DFT results

Crystal; Case; Theory; Remark; Total energy of the uncleaved crystal at matching strain relative to that of undeformed monoclinic bulk (space group P21/c) [meV per cation]
freestanding (101)-oriented HfO₂ thin film 8 cation layers thick, cut from the ferroelectric orthorhombic Pca2_1 phase; polar c axis, +1.5% in-plane biaxial strain, unpassivated; r2SCAN+rVV10; not checked against measurements; 63.3
freestanding (111)-oriented Hf₀.₅Zr₀.₅O₂ thin film 5 cation layers thick, cut from the ferroelectric orthorhombic Pca2_1 phase; polar c axis, alternating Hf and Zr planes, under +1.5% biaxial strain, clean surfaces; one-shot HSE06 on r2SCAN+rVV10 orbitals and geometries; not checked against measurements; 82.1